- beta-N₄Si₃ (space group #176), N_Si, spin-polarized, total moment 1 μB at charge state 0 and 0 μB at charge state -1, not the lowest-energy structure but a metastable one at charge state -1: HISS (remark: such values missed their lab check) emission width at 0 K (electron capture at charge 0) 0.57 eV, emission width at 0 K (hole capture at charge -1) 0.56 eV